Zr on Ga's site in ZnInGaO4 [R3m] (with the pure elements as reservoirs) was studied in r2SCAN with HSE06 band edges (remark: not checked against measurements), where its formation energy for E_F in the middle of the band gap equals -4.63 eV and its equilibrium charge state for a mid-gap Fermi level equals 1 e.
A boron interstitial defect in alpha-Si3N4 (μ_i = μ_i(pure element) for every species) was studied in rev-vdW-DF2 with HSE06 band edges (remark: a lower state may be missing; the guest may have taken a host atom's site; not checked against measurements), where its formation energy for E_F in the middle of the band gap equals 4.40 eV and its equilibrium charge state for a mid-gap Fermi level equals 1 e.
Si on In's site in zinc-blende InAs [F-43m] (with the pure elements as reservoirs) was studied in r2SCAN+rVV10 with HSE06 band edges (remark: not checked against measurements), where its formation energy for E_F in the middle of the band gap equals 0.58 eV and its equilibrium charge state for a mid-gap Fermi level equals 1 e.
Within r2SCAN+rVV10 with HSE06 band edges, a gold interstitial defect in 2H-WSe2 [P63/mmc, No. 194] (μ_i = μ_i(pure element) for every species) (remark: a lower state may be missing; not checked against measurements) is found to have a formation energy for E_F in the middle of the band gap of 2.94 eV and an equilibrium charge state for a mid-gap Fermi level of 1 e.
Within rev-vdW-DF2 with HSE06 band edges, Y on B's site in zinc-blende BP [F-43m] (with the pure elements as reservoirs) (remark: not converged with the cell's size; not checked against measurements) is found to have a formation energy for E_F in the middle of the band gap of 4.89 eV and an equilibrium charge state for a mid-gap Fermi level of 0.00 e.
A germanium-on-barium substitution in tetragonal BaTiO3 [P4mm, No. 99] (μ_i = μ_i(pure element) for every species) was studied in r2SCAN with HSE06 band edges (remark: the perfect host is probably unstable at 0 K; not checked against measurements), where its formation energy for E_F in the middle of the band gap equals 5.07 eV and its equilibrium charge state for a mid-gap Fermi level equals 1 e.
Within rev-vdW-DF2 with HSE06 band edges, a germanium-on-silicon substitution in 3C-SiC (μ_i = μ_i(pure element) for every species) (remark: not checked against measurements) is found to have a formation energy for E_F in the middle of the band gap of 1.45 eV and an equilibrium charge state for a mid-gap Fermi level of 0.00 e.
Within rev-vdW-DF2 with HSE06 band edges, B on O's site in HfZrO4 [P-1] (an ordered alloy, on the 2i site with 1 Hf + 2 Zr + 1 O neighbours at a mean 2.20 Å, with the pure elements as reservoirs) (remark: an unsure finite-size correction; not checked against measurements) is found to have a formation energy for E_F in the middle of the band gap of 5.04 eV and an equilibrium charge state for a mid-gap Fermi level of 5 e.
Within r2SCAN with HSE06 band edges, a phosphorus-on-titanium substitution in tetragonal PbTiO3 (μ_i = μ_i(pure element) for every species) (remark: not checked against measurements) is found to have a formation energy for E_F in the middle of the band gap of 3.81 eV and an equilibrium charge state for a mid-gap Fermi level of 1 e.
A ruthenium-on-zinc substitution in zinc-blende ZnTe (μ_i = μ_i(pure element) for every species) was studied in HSE06 (remark: a hybrid suits this metal reservoir poorly; not checked against measurements), where its formation energy for E_F in the middle of the band gap equals 2.42 eV, its equilibrium charge state for a mid-gap Fermi level equals -1 e, its formation energy at the VBM for charge state +1 equals 2.06 eV, its formation energy at the VBM for charge state 0 equals 2.56 eV and its formation energy at the VBM for charge state -1 equals 3.58 eV.
A selenium-on-oxygen substitution in hexagonal La2O3 [P-3m1, No. 164] (substitutional 1a site bonded to 6 La and 6 O, mean bond length at the site 2.94 Å, atoms exchanged with the pure elemental phases) was studied in HSE06 (remark: not checked against measurements), where its formation energy for E_F in the middle of the band gap equals 2.92 eV, its equilibrium charge state for a mid-gap Fermi level equals 0.00 e and its formation energy at the VBM for charge state 0 equals 2.92 eV.
A zirconium-on-gallium substitution in cubic GaAs (μ_i = μ_i(pure element) for every species) was studied in HSE06 (remark: a hybrid suits this metal reservoir poorly; not checked against measurements), where its formation energy for E_F in the middle of the band gap equals 0.65 eV, its equilibrium charge state for a mid-gap Fermi level equals 1 e, its formation energy at the VBM for charge state +1 equals -0.03 eV and its formation energy at the VBM for charge state 0 equals 1.02 eV.
A silver-on-germanium substitution in zinc-blende Ge0.5Si0.5 (μ_i = μ_i(pure element) for every species) was studied in r2SCAN with HSE06 band edges (remark: not checked against measurements), where its formation energy for E_F in the middle of the band gap equals 2.57 eV and its equilibrium charge state for a mid-gap Fermi level equals 0.00 e.
Within rev-vdW-DF2 with HSE06 band edges, an antimony substitutional in Ge-I (μ_i = μ_i(pure element) for every species) (remark: an unsure finite-size correction; not checked against measurements) is found to have a formation energy for E_F in the middle of the band gap of 0.87 eV and an equilibrium charge state for a mid-gap Fermi level of 1 e.
Within HSE06, Zr on Ga's site in GaAl7N8 [Cm] (an ordered alloy, with the pure elements as reservoirs) (remark: a lower state may be missing; a hybrid suits this metal reservoir poorly; not checked against measurements) is found to have a formation energy for E_F in the middle of the band gap of -1.07 eV, an equilibrium charge state for a mid-gap Fermi level of 1 e, a formation energy at the VBM for charge state +1 of -3.68 eV, a formation energy at the VBM for charge state 0 of 0.87 eV and a formation energy at the VBM for charge state -1 of 6.05 eV.
A sulfur-on-fluorine substitution in rutile MgF2 [P42/mnm, No. 136] (μ_i = μ_i(pure element) for every species) was studied in HSE06 (remark: not checked against measurements), where its formation energy for E_F in the middle of the band gap equals 7.30 eV, its equilibrium charge state for a mid-gap Fermi level equals 0.00 e, its formation energy at the VBM for charge state +4 equals -1.95 eV, its formation energy at the VBM for charge state +3 equals -1.26 eV, its formation energy at the VBM for charge state +2 equals 1.42 eV and its formation energy at the VBM for charge state +1 equals 4.20 eV.
A titanium-on-aluminum substitution in ordered In0.75Al0.25As [P-43m, No. 215] (atomically ordered alloy, each species in equilibrium with its pure elemental phase) was studied in rev-vdW-DF2 with HSE06 band edges (remark: not checked against measurements), where its formation energy for E_F in the middle of the band gap equals 0.43 eV and its equilibrium charge state for a mid-gap Fermi level equals 1 e.
A magnesium-on-germanium substitution in alpha-quartz GeO2 [P3121, No. 152] (μ_i = μ_i(pure element) for every species) was studied in r2SCAN with HSE06 band edges + a polaron self-interaction correction (remark: not checked against measurements), where its formation energy for E_F in the middle of the band gap equals 2.08 eV and its equilibrium charge state for a mid-gap Fermi level equals -1 e.
F on S's site in zinc-blende CdS [F-43m] (with the pure elements as reservoirs) was studied in rev-vdW-DF2 with HSE06 band edges (remark: not checked against measurements), where its formation energy for E_F in the middle of the band gap equals -1.72 eV and its equilibrium charge state for a mid-gap Fermi level equals 1 e.
An iron interstitial defect in B3 AlAs (μ_i = μ_i(pure element) for every species) was studied in rev-vdW-DF2 with HSE06 band edges (remark: a lower state may be missing; not checked against measurements), where its formation energy for E_F in the middle of the band gap equals 2.32 eV and its equilibrium charge state for a mid-gap Fermi level equals 1 e.
Within rev-vdW-DF2 with HSE06 band edges, Ge on P's site in zinc-blende GaP [F-43m] (with the pure elements as reservoirs) (remark: not checked against measurements) is found to have a formation energy for E_F in the middle of the band gap of 1.21 eV and an equilibrium charge state for a mid-gap Fermi level of -1 e.
Sn on Mo's site in 2H-MoS2 [P63/mmc] (with the pure elements as reservoirs) was studied in rev-vdW-DF2 with HSE06 band edges (remark: not checked against measurements), where its formation energy for E_F in the middle of the band gap equals 4.80 eV and its equilibrium charge state for a mid-gap Fermi level equals -1 e.
A fluorine interstitial defect in 2H-WS2 (μ_i = μ_i(pure element) for every species) was studied in rev-vdW-DF2 with HSE06 band edges (remark: a lower state may be missing; not checked against measurements), where its formation energy for E_F in the middle of the band gap equals -1.12 eV and its equilibrium charge state for a mid-gap Fermi level equals -1 e.
N on Ge's site in GeSi3 [P-4m2] (an ordered alloy, with the pure elements as reservoirs) was studied in HSE06 (remark: not checked against measurements), where its formation energy for E_F in the middle of the band gap equals 1.76 eV, its equilibrium charge state for a mid-gap Fermi level equals 0.00 e, its formation energy at the VBM for charge state +1 equals 1.46 eV, its formation energy at the VBM for charge state 0 equals 1.76 eV and its formation energy at the VBM for charge state -1 equals 2.54 eV.
Within rev-vdW-DF2 with HSE06 band edges, Sc on Zr's site in ZrO2 [Pca21] (with the pure elements as reservoirs) (remark: not checked against measurements) is found to have a formation energy for E_F in the middle of the band gap of 0.59 eV and an equilibrium charge state for a mid-gap Fermi level of -1 e.
Within HSE06, a hydrogen interstitial defect in Cu2O [Pn-3m, No. 224] (μ_i = μ_i(pure element) for every species) (remark: not checked against measurements) is found to have a formation energy for E_F in the middle of the band gap of 1.36 eV, an equilibrium charge state for a mid-gap Fermi level of 0.00 e, a formation energy at the VBM for charge state +1 of 0.98 eV, a formation energy at the VBM for charge state 0 of 1.36 eV and a formation energy at the VBM for charge state -1 of 2.95 eV.
H on O's site in cubic SrTiO3 [Pm-3m] (with the pure elements as reservoirs) was studied in rev-vdW-DF2 with HSE06 band edges (remark: not checked against measurements), where its formation energy for E_F in the middle of the band gap equals 2.84 eV and its equilibrium charge state for a mid-gap Fermi level equals 1 e.
Within rev-vdW-DF2 with HSE06 band edges, an antimony-on-germanium substitution in alpha-GeTe (μ_i = μ_i(pure element) for every species) (remark: not checked against measurements) is found to have a formation energy for E_F in the middle of the band gap of 0.57 eV and an equilibrium charge state for a mid-gap Fermi level of 1 e.
A nitrogen interstitial defect in cubic BAs [F-43m, No. 216] (μ_i = μ_i(pure element) for every species) was studied in r2SCAN with HSE06 band edges (remark: a lower state may be missing; not checked against measurements), where its formation energy for E_F in the middle of the band gap equals 3.60 eV and its equilibrium charge state for a mid-gap Fermi level equals 0.00 e.
Within r2SCAN+rVV10 with HSE06 band edges, interstitial Fe in alpha-SnO [P4/nmm] (with the pure elements as reservoirs) (remark: an unsure finite-size correction; a lower state may be missing; not checked against measurements) is found to have a formation energy for E_F in the middle of the band gap of 2.79 eV and an equilibrium charge state for a mid-gap Fermi level of 1 e.
Within HSE06, a magnesium-on-boron substitution in h-BN [P63/mmc, No. 194] (μ_i = μ_i(pure element) for every species) (remark: not checked against measurements) is found to have a formation energy for E_F in the middle of the band gap of 5.33 eV, an equilibrium charge state for a mid-gap Fermi level of -1 e, a formation energy at the VBM for charge state +1 of 5.01 eV, a formation energy at the VBM for charge state 0 of 6.09 eV and a formation energy at the VBM for charge state -1 of 8.09 eV.
A ruthenium-on-yttrium substitution in cubic Y2O3 [Ia-3, No. 206] (8a site, 6-fold coordinated by O, average neighbour distance 2.28 Å, with elemental reservoirs) was studied in r2SCAN with HSE06 band edges (remark: not checked against measurements), where its formation energy for E_F in the middle of the band gap equals 8.15 eV and its equilibrium charge state for a mid-gap Fermi level equals 1 e.